At the rVV10 level, Ga6Te5Se in No. 8 shows a computed band-gap energy of 0.3 eV.
At the HISS level, a (110) slab of Ag5Cu in No. 123 (film 6.0 angstroms in thickness) shows a computed band-gap energy of 0.0 eV.
At the HSE06 hybrid DFT level, BaTiF6 in No. 225 shows a computed band-gap energy of 7.1 eV.
According to HSE06 hybrid DFT, Sn8Te5S3 in No. 8 has a computed band-gap energy of 0.8 eV.